Simulation summary

compound; space group; system; theory; remark; DOS near EF (about ±0.4 eV) [states/eV per atom]
Ti7WC4; R3m, rhombohedral; point defect B_{C} (next to 6 Ti), 1 out of 8; PBEsol; doubtful: the average over energy may be far from the value at the Fermi level itself, and can even change the other way; 0.596
cubic Laves phase SrPd2; -; -; LAK; -; 0.383